DFT results

Compound & Case & Method & Remark & ΔE of reaction with adsorbates at infinite separation [eV] \\
\hline
reaction RuO(PhEt)* → Ru(PhEt)* + O* on Ru(0001) & PhEt: ethylbenzene & RPBE//rev-vdW-DF2 & this method puts whole depositions too far uphill & -0.48 \\
Mo(110) surface reaction step AlH₃Cl(s) + MoCl₃(s) → MoHCl₃(s) + AlH₂Cl(s), with (s) denoting an adsorbed surface species & - & RPBE//rev-vdW-DF2 & this method puts whole depositions too far uphill; a bond is so stretched that an adsorbate may be little more than its pieces & -0.93 \\